First-principles data

Mn2CoAu [P4/mmm, No. 123], shear strain of +5.4% between the [110] and [001] directions
functional: CHGNet 0.3.0 (machine-learned potential)
remark: not the ground state
E(ε) − E(0): 4.749 meV/atom
shear component of the stress tensor: 2.014 GPa

GeBiSb3Te7 [P3m1, No. 156], -1.5% biaxial strain parallel to (0001)
functional: r2SCAN+rVV10
E(ε) − E(0): 3.696 meV/atom
mean in-plane stress σ_∥ (positive = tensile): -1.220 GPa

ordered ZnS0.5Se0.5 [P-4m2, No. 115], -1.5% biaxial strain parallel to (110)
functional: PET-OMat-S (machine-learned potential)
E(ε) − E(0): 2.590 meV/atom
mean in-plane stress σ_∥ (positive = tensile): -1.279 GPa

Ta6O13 [C2/m, No. 12], biaxially strained by +2.4% in the (001) plane, cell otherwise fixed
functional: PBE
remark: doubtful
E(ε) − E(0): 20.24 meV/atom